Calculated properties

Q: What does r²SCAN on HSE06 geometries give for F on O's site next to F on O's site in HfO2 (Pca21) (charge +1, spin 1/2, on the O site with 3 Hf at a mean 2.10 Å and the O site with 3 Hf at a mean 2.10 Å, about C1 symmetry, nucleus: Hf with 7 O at 2.06 to 2.23 Å, 3.33 Å from the atom with the most spin) (remark: hardly checked against measurements for such a metal; this charge is never the stable one; the electron may be partly the host's own; the orbital term is left out, and may be large; the isotropic part lacks core polarization)?
A: The ¹⁷⁷Hf Fermi contact hyperfine interaction is -14.7 MHz and the ¹⁷⁷Hf anisotropic hyperfine parameter b (A∥ = a + 2b) is 1.74 MHz.